Formula; Space group; Case; Method; Remark; Result
MgHg2ZnTe4; P3m1; strained +2.25% in shear between [11-20] and [0001]; GGA-PBEsol; -; lowest optical phonon at the zone centre (negative if imaginary) 18.46 cm⁻¹
Zr6PtIn; Pm-3; -; PET-MAD-S 1.6 (machine-learned potential); -; lowest optical phonon at the zone centre (negative if imaginary) 74.00 cm⁻¹
yttrium niobate; Cmcm; -; r2SCAN+D3(BJ); -; "lowest optical phonon at the zone centre (negative if imaginary) 103.5 cm⁻¹; mean electronic relative permittivity 3.465; long-wavelength refractive index (mean over directions) 1.861"
TiMoC2; R3m; -; GGA-PBEsol; -; lowest optical phonon at the zone centre (negative if imaginary) 231.5 cm⁻¹
AuCuIn2Te4; I-42m; -; GGA-PBEsol; -; lowest optical phonon at the zone centre (negative if imaginary) 30.77 cm⁻¹
CV2; P-3m1; +2.4% strain along [11-20], no Poisson relaxation; HSE06 hybrid DFT; -; lowest optical phonon at the zone centre (negative if imaginary) 170.8 cm⁻¹
Ru3WO8; Immm; -; SevenNet-l3i5 (machine-learned potential); -; lowest optical phonon at the zone centre (negative if imaginary) 96.73 cm⁻¹
Au2GaAlO4; Pmma; -; r2SCAN meta-GGA; -; lowest optical phonon at the zone centre (negative if imaginary) 55.52 cm⁻¹
Sc2GeSi2; P4/mbm; -; MACE-MPA-0 (machine-learned potential); -; lowest optical phonon at the zone centre (negative if imaginary) 47.98 cm⁻¹
CdTl4P4S; R3m; at 1.5 GPa; GGA-PBEsol; -; lowest optical phonon at the zone centre (negative if imaginary) 24.26 cm⁻¹
Pd8TeS; P-4; biaxially strained by -2.4% in the (001) plane; GGA-PBEsol; -; lowest optical phonon at the zone centre (negative if imaginary) 62.13 cm⁻¹
Ge3Si2C; P3m1; biaxially strained by -0.5% in the (10-10) plane; GGA-PBEsol; -; lowest optical phonon at the zone centre (negative if imaginary) 67.18 cm⁻¹
Ba2LaTaO6; R-3; uniaxial strain ε = +0.8% along [1-100]; HSE06 hybrid DFT; doubtful: the cells may differ in a second way, such as a distortion that only some of them made, so their differences needn't come from the stated change; lowest optical phonon at the zone centre (negative if imaginary) 62.15 cm⁻¹
NbMo; Imma; -; HSE06 hybrid DFT; -; lowest optical phonon at the zone centre (negative if imaginary) 186.5 cm⁻¹
monoclinic tungsten trioxide; P21/c; -; GGA-PBEsol; doubtful: the cells may differ in a second way, such as a distortion that only some of them made, so their differences needn't come from the stated change; lowest optical phonon at the zone centre (negative if imaginary) 27.11 cm⁻¹
AlIn3N2PAs; P1; uniaxial strain ε = -1% along [001]; PET-MAD-S 1.6 (machine-learned potential); -; lowest optical phonon at the zone centre (negative if imaginary) 83.75 cm⁻¹
Li2Ta2SeS3; P3m1; -0.75% uniaxial strain along [1-100]; r2SCAN meta-GGA; -; "lowest optical phonon at the zone centre (negative if imaginary) 44.28 cm⁻¹; mean electronic relative permittivity 11.13; long-wavelength refractive index (mean over directions) 3.336"
YScIn2N4; I4/mmm; -; GGA-PBEsol; -; lowest optical phonon at the zone centre (negative if imaginary) 63.70 cm⁻¹
Sc2AsSe; P63/mmc; -; PET-OMat-S (machine-learned potential); -; lowest optical phonon at the zone centre (negative if imaginary) 81.31 cm⁻¹
K4Pt2S2TeSe; Cm; -; PET-OMAD-S (machine-learned potential); -; lowest optical phonon at the zone centre (negative if imaginary) 55.27 cm⁻¹
BaMn2Bi2; I4/mmm; P = 1 GPa; GGA-PBEsol; -; lowest optical phonon at the zone centre (negative if imaginary) 45.81 cm⁻¹
titanium monosulfide; P-6m2; -; DFT-LDA; -; lowest optical phonon at the zone centre (negative if imaginary) 348.8 cm⁻¹
Na2TlInBr4; P2/m; uniaxial strain ε = +3% along [100]; HSE06 hybrid DFT; -; lowest optical phonon at the zone centre (negative if imaginary) 30.49 cm⁻¹
SnPb3STeSe2; Pmm2; uniaxial strain ε = +2% along [100]; GGA-PBEsol; -; lowest optical phonon at the zone centre (negative if imaginary) 13.29 cm⁻¹
Mg2SSe; I41/amd; at 2 GPa; HSE06 hybrid DFT; -; lowest optical phonon at the zone centre (negative if imaginary) 99.02 cm⁻¹
Sn2Si3C4Ge; P3m1; -; GGA-PBEsol; -; lowest optical phonon at the zone centre (negative if imaginary) 67.93 cm⁻¹
Nb6NiPt; Pm-3; -; r2SCAN meta-GGA; -; lowest optical phonon at the zone centre (negative if imaginary) 88.75 cm⁻¹
MgZr3Ti2; P4/mmm; -; GGA-PBEsol; -; "lowest optical phonon at the zone centre (negative if imaginary) 66.59 cm⁻¹; resistivity from phonons at 300 K (in the basal plane) 50.75 μΩ cm; resistivity from phonons at 300 K (along c) 117.3 μΩ cm; electron-phonon coupling constant λ 0.886; electrons' mean free path at 300 K 2.247 nm"
BeS2; Pa-3; -; r2SCAN meta-GGA; -; "lowest optical phonon at the zone centre (negative if imaginary) 171.9 cm⁻¹; mean electronic relative permittivity 8.009; long-wavelength refractive index (mean over directions) 2.830; birefringence (extraordinary less ordinary index) 0.000"
B1 cadmium oxide; -; biaxially strained by -1.5% in the (110) plane; r2SCAN meta-GGA; -; lowest optical phonon at the zone centre (negative if imaginary) 254.9 cm⁻¹
RbCdInBr6; P312; -; SevenNet-l3i5 (machine-learned potential); -; lowest optical phonon at the zone centre (negative if imaginary) 33.96 cm⁻¹
Y2CN2O2; P-3m1; biaxially strained by -1.5% in the (0001) plane; GGA-PBEsol; -; "lowest optical phonon at the zone centre (negative if imaginary) 118.8 cm⁻¹; mean lattice thermal conductivity at 300 K 11.14 W/(m K); lattice thermal conductivity across the c axis at 300 K 12.76 W/(m K); lattice thermal conductivity along the c axis at 300 K 7.894 W/(m K); mean lattice thermal conductivity at 300 K with a single isotope of each element 11.14 W/(m K)"